Computed values

Crystal	Space group	System	Theory	Remark	Result
Si44N62H26 model of a-SiN:H with 20% hydrogen content	-	one CH4 molecule, most favorable site in one cell, center to nearest glass atom 2.72 Å before insertion, shortest contact after insertion 2.21 Å for H–H	r²SCAN on r²SCAN+rVV10 geometries	not checked against measurements; the glass is a bond-switching model	solution energy (from the free gas, negative if bound) -0.17 eV
low-density SiO2 glass	-	one H2O molecule, min.-energy site, 1 cell, d(center–nearest atom) = 3.02 Å in pristine glass, min. contact d(H···O) = 2.21 Å	rev-vdW-DF2 on r²SCAN+rVV10 geometries	not checked against measurements; the glass is a bond-switching model	solution energy (from the free gas, negative if bound) -0.46 eV
Al3Sc	Pm-3m	interstitial S, minimum-energy S site, 5 Al in the coordination shell, Al dislodged from host lattice sites, S2 as source gas	PBEsol on rescaled r²SCAN geometries	not checked against measurements	solution energy (without zero-point energy) 1.24 eV; solution energy (with zero-point energy from r2SCAN) 1.26 eV
interstitial Mo in amorphous HfSiO4	-	charge q = +4, E_F − E_VBM = E_g/2, mean of the per-cell minimum-energy sites	DD-PBE0 on r²SCAN geometries	not checked against measurements; a learned potential made the glass	solution energy (against a free Mo atom) -2.74 eV
Ta2N	P-31m	Ta-site Sn	RPBE on r²SCAN geometries	not checked against measurements	solution energy (against bulk Sn and bulk Ta) 3.54 eV
Ta2AlC	P63/mmc	W on Ta's site	r2SCAN	not checked against measurements	solution energy (against bulk W and bulk Ta) 1.20 eV
Ti2N	P42/mnm	interstitial Au	RPBE on r²SCAN geometries	not checked against measurements	solution energy (against bulk Au) 4.73 eV
Rh	Fm-3m	P bound to a monovacancy, vacancy creation plus P insertion from a P2 gas reservoir, P–Rh coordination number 12	PBEsol on rescaled r²SCAN geometries	not checked against measurements	solution energy (without zero-point energy) -1.53 eV